DFT results

ZrPdIn5 [P4/mmm] by DFT (PBEsol) -> bulk modulus 86 GPa
TaMoSiC3 [Cm] by PET-OMAD-S (machine-learned potential) -> bulk modulus 216 GPa
Mg2ZnN2 [C2/m] by DFT (PBEsol) -> bulk modulus 93 GPa
HfZr3Al2 [P-3m1] by DFT (PBEsol) -> bulk modulus 112 GPa
AlGaSSe2 [Cc] by r2SCAN meta-GGA -> bulk modulus 33 GPa
LiAgHgBr4 [I-4] by DFT (PBEsol) -> bulk modulus 13 GPa
Zn4SSeTe2 [I-42m] by DFT (PBEsol) -> bulk modulus 59 GPa
Ru4Co4Ni3Rh [Fmm2] by MACE-MPA-0 (machine-learned potential) -> bulk modulus 236 GPa
Zr2C [P-3m1] by r2SCAN meta-GGA -> bulk modulus 125 GPa
RbAgCdSe2 [I-4m2] by HSE06 hybrid DFT -> bulk modulus 24 GPa
Ag2SnTiS4 [Pmn21] by PET-OMat-S (machine-learned potential) -> bulk modulus 38 GPa
ZnAlAsS [Cm] by r2SCAN meta-GGA -> bulk modulus 75 GPa
Ba5Ga [P4/mmm] by rVV10 -> bulk modulus 12 GPa
Si3GeS8 [I-42m] by r2SCAN+D3(BJ) -> bulk modulus 36 GPa
Ca2Pd3 [Cmce] by DFT (PBEsol) -> bulk modulus 79 GPa
Lu4C3 [I-43d] by HSE06 hybrid DFT -> bulk modulus 98 GPa
Co3Cu2 [R-3m] by MACE-MPA-0 (machine-learned potential) -> bulk modulus 177 GPa
Na2LiRhH6 [Fm-3m] by DFT (PBEsol) -> bulk modulus 42 GPa
Au12InSi [R-3] by PET-OMAD-S (machine-learned potential) -> bulk modulus 136 GPa
AgIrAu10 [P-1] by r2SCAN meta-GGA -> bulk modulus 158 GPa
Cd4HgS4Te [Imm2] by PET-OMat-S (machine-learned potential) -> bulk modulus 48 GPa
Ca3YZr2N6 [C2/m] by DFT (PBEsol) -> bulk modulus 156 GPa
InO [I4/mmm] by DFT (PBEsol) -> bulk modulus 92 GPa
Pt10CdSbSi2 [I4/mmm] by HSE06 hybrid DFT -> bulk modulus 220 GPa
YLuSc2Ta4O16 [C2] by MACE-MPA-0 (machine-learned potential) -> bulk modulus 159 GPa
Li2AlGaSeTe3 [P1] by r2SCAN meta-GGA -> bulk modulus 32 GPa
La2Rh3Zn [P63/mmc] by PET-OMat-S (machine-learned potential) -> bulk modulus 106 GPa
Ag2Sn3Se8 [C2/m] by PET-MAD-S 1.6 (machine-learned potential) -> bulk modulus 41 GPa
Sc4BBi2 [I4/mmm] by DFT (PBEsol) -> bulk modulus 71 GPa
Cu2ZnHfS4 [P-42m] by DFT-LDA -> bulk modulus 99 GPa
Ta2Mn3Ni [P63/mmc] by MACE-MPA-0 (machine-learned potential) -> bulk modulus 219 GPa
BaGa2O4 [Fd-3m] by r2SCAN meta-GGA -> bulk modulus 141 GPa